Simulation summary

Fe(BF4)F in C2/c, (001) surface, ending in half a plane of Fe over F, from the bulk band edges
functional: HSE06
ionization potential: 7.10 eV

ZnTaO3 in P-1, (102) surface, ending in O over O and Zn, from the bulk band edges
functional: r²SCAN
ionization potential: 5.83 eV

(001)-oriented RhMgSr2O6 surface in I4/m, terminated by MgRhO4 over Sr2O2, from the bulk band edges
functional: r²SCAN
ionization potential: 5.80 eV

(102)-oriented Zn2Fe(PO4)2·4H2O surface in P21/c, terminated by O over H, from the bulk band edges
functional: r2SCAN+U
ionization potential: 6.01 eV

(100)-oriented Gd2Ba2O5 surface in P4mm, terminated by Gd2O3 over Ba2O2, from the bulk band edges
functional: r²SCAN
ionization potential: 4.03 eV

LaNiSb in F-43m, (111) surface, ending in half a plane of La over Sb, from the bulk band edges
functional: r²SCAN
ionization potential: 2.12 eV

(100)-oriented CoNd2BaO5 surface in Immm, terminated by CoNd2BaO5 over CoNd2BaO5, from the bulk band edges
functional: r2SCAN+U
remark: 4f levels left out
ionization potential: 3.44 eV

(101)-oriented BiCa2 surface in I4/mmm, terminated by Ca over Bi, from the bulk band edges
functional: HSE06
ionization potential: 2.67 eV

(10-2)-oriented Zn2Na2O3 surface in P21/c, terminated by Na over Zn, from the bulk band edges
functional: HSE06
ionization potential: 4.55 eV

(100)-oriented CuSe2O5 surface in C2/c, terminated by Se over 2 O, from the bulk band edges
functional: HSE06
ionization potential: 6.91 eV

(111)-oriented Si surface, terminated by Si over Si, from the bulk band edges
functional: r²SCAN
ionization potential: 5.07 eV
lab value: ionisation energy = 5 eV ((111) face, approximate value, photoemission threshold)

(001)-oriented γ-TeO2 surface in P212121, terminated by O over Te, from the bulk band edges
functional: HSE06
ionization potential: 6.15 eV

(110)-oriented CdHgS2 surface in Pna21, terminated by HgS over CdS, from the bulk band edges
functional: HSE06
ionization potential: 6.26 eV

(001)-oriented Cd5TeS4 surface in I-4m2, terminated by half a plane of Cd over Te, from the bulk band edges
functional: HSE06
ionization potential: 5.40 eV

Ca2LaRuO6 in Pc, (010) surface, ending in O over O and CaO, from the bulk band edges
functional: HSE06
ionization potential: 6.54 eV

(101)-oriented Ti2Ag2P2S11 surface in Pnma, terminated by 2 S over AgS3, from the bulk band edges
functional: HSE06
ionization potential: 6.17 eV

(010)-oriented CuSb6O16S2 surface in P-1, terminated by 2 O over Sb, from the bulk band edges
functional: HSE06
ionization potential: 7.39 eV

(11-1)-oriented CrSO4F surface in C2/c, terminated by O over S, O and 2 O, from the bulk band edges
functional: r2SCAN+U
ionization potential: 9.82 eV

(100)-oriented Ti2BaO5 surface in C2/m, terminated by O over Ba, from the bulk band edges
functional: HSE06
ionization potential: 6.84 eV

Sr2YSbO6 in R-3, (01-12) surface, ending in O over 2 Sr, from the bulk band edges
functional: r²SCAN
ionization potential: 4.65 eV

(100)-oriented AlIn3P4 surface in P-43m, terminated by half a plane of In over 2 P, from the bulk band edges
functional: r²SCAN
ionization potential: 5.04 eV

(411)-oriented GaCu2YSr2O7 surface in Ima2, terminated by O over O (out of Cu2O5) and Sr, from the bulk band edges
functional: r²SCAN
ionization potential: 4.48 eV

(110)-oriented GaCd2AgTe4 surface in I-42m, terminated by Te over 2 Cd, from the bulk band edges
functional: HSE06
ionization potential: 5.62 eV

(001)-oriented FeCuSr2O3S surface in P4/nmm, terminated by O over Sr, from the bulk band edges
functional: r²SCAN
ionization potential: 2.74 eV

K2NaTlO3 in P21/c, (001) surface, ending in O over 2 K, from the bulk band edges
functional: HSE06
ionization potential: 5.44 eV

(0001)-oriented Cr2SrK2O8 surface in R-3m, terminated by K over 3 O, from the bulk band edges
functional: HSE06
ionization potential: 6.02 eV

(001)-oriented alpha-PbAlO4B surface, terminated by O over Pb, B, 2 O, O and 2 Al, from the bulk band edges
functional: r²SCAN
ionization potential: 7.29 eV

(100)-oriented Cr2GaKO8 surface in C2/m, terminated by O over O and Cr, from the bulk band edges
functional: HSE06
ionization potential: 9.51 eV

(001)-oriented VMgY2O6 surface in P21/c, terminated by 2 O over MgV, from the bulk band edges
functional: HSE06
ionization potential: 6.04 eV

(01-12)-oriented DyTlTe2 surface in R-3m, terminated by Te over TlDy, from the bulk band edges
functional: r2SCAN+rVV10
remark: 4f levels left out
ionization potential: 4.86 eV

Ba2MnUO6 in Fm-3m, (100) surface, ending in half a plane of Ba2O2 over MnUO4, from the bulk band edges
functional: HSE06
ionization potential: 3.32 eV

(10-10)-oriented MgNH surface in P6/m, terminated by H over MgN, from the bulk band edges
functional: HSE06
ionization potential: 5.15 eV